Computed values

Within ωB97M-V/SMD//B3LYP-D4, the third transition state in the aqueous cleavage of the Si-N bond of Si(NHSiH3)2F-NHSiH3 (a cluster model of silicon nitride) by water (helped by acetic acid) (3 further explicit waters, etchant at 1 mol/L, associative path; at this point: H transfer) is found to have a Si-N Wiberg bond order (bond to the leaving group) of 0.51, an intrinsic atomic orbital charge on the central Si of 1.79 e and an intrinsic atomic orbital charge on the leaving N of -0.96 e.
A gain peak (mostly the O-H stretch of weakly hydrogen-bonded OH bonded to Ga and W) in the infrared difference spectrum (after less before, reacting groups only, field normal to the surface, 20 cm-1 line width) of the step O-H* + WF6 → O-WF5* + HF on amorphous InGaZnO4 with 6.9 OH per nm² (1.2 nm² cell) was studied in r²SCAN+rVV10 (remark: not checked against measurements; one small patch, and a learned potential made the glass; the product may have lower forms), where its infrared intensity gained (per cell, as that of one line of the same height) equals 90 km/mol.
The recoil ejection of GaCl from the surface of GaN(0001), with three Cl for every four top Ga atoms (kick along the outward normal to the group GaCl as a whole with ligands that it shared with its neighbours, which has 3 Ga-N, 1 Ga-Cl and 1 Cl-Ga bonds to the surface and whose Ga lies 2.12 Å below the highest atom, 1.05 nm² cell at 0 K) was studied in r²SCAN+rVV10 on r²SCAN geometries (remark: not checked against measurements), where its frozen-atom removal energy (to take neutral GaCl far away with every atom frozen) equals 8.11 eV.
a single Pd adatom at a type-A step edge (square microfacet) of Ag(111) was studied in transition-state theory on r²SCAN+rVV10 (remark: this method missed its lab check on barriers), where its rate per path of descending the step by a hop (25 °C) equals 0.21 s⁻¹, its rate per path of descending the step by a hop (100 °C) equals 81 s⁻¹, its rate per path of descending the step by a hop (250 °C) equals 71000 s⁻¹ and its rate per path of descending the step by a hop (400 °C) equals 3.1e+06 s⁻¹.
Pd<sub>Zr</sub> in monoclinic ZrO<sub>2</sub> (charge +1, spin 1/2, about C1 symmetry, nucleus: O with 3 Zr at 2.05 to 2.21 Å, 2.76 Å from the atom with the most spin) was studied in HSE06 hybrid DFT (remark: a lower, rearranged state exists), where its principal ¹⁷O hyperfine value (smallest in size) equals -0.66 MHz, its principal ¹⁷O hyperfine value (middle in size) equals -0.99 MHz, its principal ¹⁷O hyperfine value (largest in size) equals -24.2 MHz and its core-polarization part of the isotropic ¹⁷O hyperfine coupling equals 6.48 MHz.
Within ωB97M-V/SMD//B3LYP-D4, the breaking of the Sn-O bond in a cluster model of SnO<sub>2</sub>, Sn(OH)<sub>2</sub>F-OSn(OH)<sub>3</sub>, by aqueous H<sub>2</sub>O<sub>2</sub> along a pathway that preserves the latter's O-O bond (3 additional explicit water molecules, 1 M etchant, pathway in which the metal first binds the incoming group) (remark: this method missed its lab check; the metal has fewer neighbors than in many solids, so may react far more easily than its film; the metal may hold too few waters; ωB97M-V's barriers on metals are below measured ones; forms with a further bridge, which can be much lower, were left out) is found to have a Gibbs energy barrier at 25 °C (largest rise from the reactants or any minimum reached first) of 50.4 kJ/mol and a log10 of the Eyring rate per bond in s⁻¹ (25 °C, 1 mol/L of etchant) of 4.0.
Within RPBE on rescaled r²SCAN geometries, the Ti_Nb + O_i defect complex in Nb in Im-3m (108-site supercell, pair separation 3.69 Å, 2 common host neighbors, O coordinated by 6 Nb) (remark: not checked against measurements) is found to have a binding energy (positive if they attract) of 0.003 eV.
Within r2SCAN meta-GGA, anatase TiO2 (I41/amd) with Hf on 6.25% of the Ti sites (1.8×10²¹ cm⁻³) (periodic array of neutral dopants, at the undoped r2SCAN lattice, no spin-orbit coupling) (remark: the same calculation in HSE06 missed its lab check) is found to have a calculated change in the band gap on doping (between the host-like band edges) of 0.053 eV.
Si-N bond breaking by H<sub>3</sub>PO<sub>4</sub> + H<sub>3</sub>O⁺ (aqueous, SiO_xN_y cluster model Si(OSiH<sub>3</sub>)(NH<sub>2</sub>)<sub>2</sub>-NHSiH<sub>3</sub>) (associative mechanism, 3 additional explicit waters, preformed etchant complex at 1 mol/L) was studied in ωB97M-V/C-PCM//B3LYP-D4 (remark: this method missed its lab check), where its Gibbs energy of the sixth intermediate relative to the separated reactants (adduct, 25 °C) equals -109.5 kJ/mol, its Gibbs energy of the seventh transition state relative to the separated reactants (Si-N breaks, 25 °C) equals -70.2 kJ/mol and its Gibbs energy of the product complex relative to the separated reactants (25 °C) equals -104.6 kJ/mol.
the oxygen-vacancy–nitrogen complex near the interface of o-HfO<sub>2</sub>(100) grown on a-SiO<sub>2</sub> (0.3 Å deep in the o-phase HfO<sub>2</sub>, relative to interface 1) was studied in TASK (remark: one site in one model; shallow levels aren't counted; the defect moves or rebonds away from this site; includes a wider rearrangement of the stack; a more oxidized form may be more stable), where its stable charge with the Fermi level at the VBM of orthorhombic HfO2 equals 5 e and its stable charge with the Fermi level at the CBM of orthorhombic HfO2 equals -1 e.
The 12 non-hydroxyl O atoms (those within 4 Å of the defect) at interstitial H (charge +1; as a hydroxyl; nearest metals In at 2.4 Å, In at 2.6 Å, Ga at 3.0 Å, In at 3.1 Å and In at 3.3 Å) in amorphous In-Ga-Zn oxide (In:Ga:Zn = 3:2:1) was studied in r2SCAN meta-GGA (remark: not checked against measurements; a learned potential made the glass; without the cell's charged background, about 0.2 eV higher per unit of positive charge), where its mean initial-state O 1s binding-energy shift (relative to the same atoms without the defect) equals 0.04 eV.
Within BEEF-vdW on rev-vdW-DF2 geometries, an ordered monolayer of the carboxylic acid C5H10O2 (R-COOH → RCOO* + ½ H2, R = butyl) on bare Ir(111) surface (surface density 5.24 molecules per nm², 1 in each cell) (remark: this kind of calculation missed its lab check; such changes were mostly too negative) is found to have a change in work function on coating of -2.15 eV.
Within harmonic transition-state theory on RPBE//rev-vdW-DF2, the SiClN(CH<sub>3</sub>)<sub>2</sub>* → N(CH<sub>3</sub>)<sub>2</sub>* + SiCl* step on the Ni/Si-terminated NiSi(010) slab (bulk axes ordered b < a < c) is found to have a log10 of the forward rate constant in s⁻¹ (200 °C) of 11.1, a log10 of the forward rate constant in s⁻¹ (300 °C) of 11.5, a log10 of the forward rate constant in s⁻¹ (400 °C) of 11.8 and a log10 of the backward rate constant in s⁻¹ (300 °C, per site at unit coverages) of 11.5.
a free-standing (101) slab of tetragonal (P42/nmc) Hf<sub>0.5</sub>Zr<sub>0.5</sub>O<sub>2</sub> with 6 cation layers (indexed on a 3.6 × 3.6 × 5.2 Å cell, Hf and Zr in alternate planes, bare, doped with 1 Y for Hf and 1 interstitial H per 45 Å² cell, dopants in the middle layers) was studied in r²SCAN+rVV10 (remark: not checked against measurements; the doped film is only metastable; the k-mesh can miss a band edge), where its ionisation energy (face with the higher vacuum level) equals 7.13 eV, its ionisation energy (face with the lower vacuum level) equals 6.95 eV, its electron affinity (face with the higher vacuum level) equals 2.96 eV, its electron affinity (face with the lower vacuum level) equals 2.78 eV and its calculated band gap (counting any surface states) equals 4.17 eV.
Within ωB97M-V//ωB97X-D3(BJ), the reaction of Al(CH<sub>3</sub>)<sub>2</sub>Cl with Si<sub>2</sub>Cl<sub>6</sub> to form Al(SiCl<sub>3</sub>)(CH<sub>3</sub>)<sub>2</sub> and SiCl<sub>4</sub> in the gas phase (remark: not checked against measurements) is found to have an activation enthalpy at 298 K (from separated reactants, singlet path) of 134.6 kJ/mol.
A Si dangling bond (backed by two Si and one Ge, a centre of the Pb family) with N in place of the Si near the interface of SiO<sub>2</sub> on Si<sub>0.5</sub>Ge<sub>0.5</sub>(001) pseudomorphic to Si (located in Si<sub>0.5</sub>Ge<sub>0.5</sub>, interface 1 at a distance of 0.9 Å) was studied in HSE06 hybrid DFT (remark: one site in one model; shallow levels aren't counted), where its stable charge across the gap of Si0.5Ge0.5 equals 0.00 e.
Within DFT (PBEsol), the band of the antisymmetric deformation of CH3 bonded to N (mixed with the umbrella of CH3 bonded to N; 4 modes per cell) at the reacting site after the step SiMe3(NMe2) → SiMe3* + NMe2* on bare hexagonal La<sub>2</sub>O<sub>3</sub>(0001) (in-plane cell area of 1.2 nm²) (remark: not checked against measurements; the product may have lower forms) is found to have an infrared intensity (per cell, field normal to the surface) of 2.9 km/mol.
a rearranged form of bare β-Si3N4(0001), after adsorbing 2.7 HF per nm² (1.50 nm² cell) was studied in r²SCAN+rVV10 (remark: a rebuilt layer, which a real surface needn't reach; from a provisional projection), where its mean ICOHP of the intact back bonds to Si before the modification (surface N bonded to 1 H of the added atoms) equals -10.50 eV and its mean ICOHP of the intact back bonds to Si after the modification (surface N bonded to 1 H of the added atoms) equals -8.37 eV.
The recoil ejection of HfF from the surface of fluorinated monoclinic HfO2(001), with 7.6 bridging F per nm², then modified (added HF: 0.9 per nm²) (kick along the outward surface normal applied to HfF as a unit, 4 Hf-O and 2 Hf-F surface bonds, Hf 1.74 Å beneath the topmost atom, 1.06 nm² supercell, T = 0 K) was studied in RPBE on r²SCAN geometries (remark: not checked against measurements), where its frozen-atom removal energy (to take neutral HfF far away with every atom frozen) equals 18.06 eV.
Within r2SCAN meta-GGA, an O atom (bonded to 4 In; 3.22 Å from the defect) at an O vacancy (charge +2; the missing O was bonded to 3 In; nearest metals In at 2.0 Å, In at 2.1 Å, In at 2.2 Å, In at 3.4 Å and In at 3.6 Å) in amorphous In<sub>2</sub>O<sub>3</sub> (remark: not checked against measurements; a learned potential made the glass; without the cell's charged background, about 0.2 eV higher per unit of positive charge; with the core hole its sign may differ) is found to have an initial-state O 1s binding-energy shift (relative to its element's mean in the defect-free film) of 0.10 eV and an initial-state O 1s binding-energy shift (relative to the same atom without the defect) of 0.04 eV.
Within ωB97M-V/SMD//B3LYP-D4, the cleavage of the Si–N bond of the silicon nitride cluster model Si(NH<sub>2</sub>)<sub>2</sub>(OH)-NHSiH<sub>3</sub> by H<sub>3</sub>PO<sub>4</sub> in aqueous solution (no extra explicit waters, [etchant] = 1 mol/L, by an associative mechanism) (remark: this method missed its lab check; the vibrations don't confirm a saddle) is found to have a Gibbs energy of the second transition state relative to the separated reactants (H transfer, 25 °C) of -39.3 kJ/mol.
Within harmonic transition-state theory on optB88-vdW//rev-vdW-DF2, Al–F bond scission on Al-terminated NiAl(100) (*Al(CH<sub>3</sub>CH(CH<sub>2</sub>)CH<sub>3</sub>)F<sub>2</sub> → *Al(CH<sub>3</sub>CH(CH<sub>2</sub>)CH<sub>3</sub>)F + *F) (remark: the same calculation in rev-vdW-DF2 missed its lab check on barriers) is found to have a log10 of the forward rate constant in s⁻¹ (200 °C) of 9.1, a log10 of the forward rate constant in s⁻¹ (300 °C) of 9.8, a log10 of the forward rate constant in s⁻¹ (400 °C) of 10.3, a log10 of the backward rate constant in s⁻¹ (300 °C, per site at unit coverages) of 9.7 and a log10 of the reaction probability per collision from the gas (300 °C) of 0.0.
Tc<sub>In</sub> in zinc-blende InP (charge state 0) was studied in r2SCAN meta-GGA (remark: such values missed their lab check, which had only other elements; one k-point can split like atoms by about 0.3 eV), where its initial-state P 2p binding-energy shift from the perfect crystal (mean over 4 atoms 2.3 Å from the defect's centre) equals 0.17 eV, its initial-state In 3d binding-energy shift from the perfect crystal (mean over 11 atoms 4.1 Å from the defect's centre) equals -0.01 eV and its initial-state P 2p binding-energy shift from the perfect crystal (mean over 4 atoms 4.9 Å from the defect's centre) equals -0.05 eV.
Interstitial H (0.9 Å outside the electrode's outer plane; nearest its centre are H at 0.0 Å, Ti at 1.9 Å and Ti at 2.0 Å) in a stack of monoclinic HfO<sub>2</sub>(001) slab contacted on both sides by TiN(111) was studied in PBEsol on r²SCAN geometries (remark: atoms' shifts narrowly missed their lab check; one small model of the interface), where its initial-state O 1s binding-energy shift caused by the defect (one atom 3.4 Å from the defect's centre) equals 0.03 eV and its initial-state Ti 2p binding-energy shift caused by the defect (one atom 3.7 Å from the defect's centre) equals 0.00 eV.